{"compound": "bare TiN(100) slab", "system": "reaction [C4H9S]* + RuO4 → [C4H9S]ORuO3* at a full inhibitor layer of butanethiol (bound by BuSH → C4H9S* + ½ H2; 5.6 per nm²), 1.78 nm² cell, gas at 10 Pa", "method": "transition-state theory on r2SCAN+rVV10", "remark": "not checked against measurements; from a constrained structure, not a true saddle; other bonds change too; the reference layer relaxed to a lower form; the top may be a constrained point on the way into the layer; with estimated vibrations", "log10 of the back-reaction rate constant in s⁻¹ at 250 °C": -19.0}